Computed values

Crystal	Symmetry	Theory	Result
RbAgSe	Pnma	HSE06 hybrid DFT	computed band gap 2.93 eV
BaPdH$_{2}$	P4/mmm	r2SCAN meta-GGA	density 6.63 g/cm³; energy above competing phases 39 meV/atom; cohesive energy 3.26 eV/atom; states at Fermi level 0.21 per eV per atom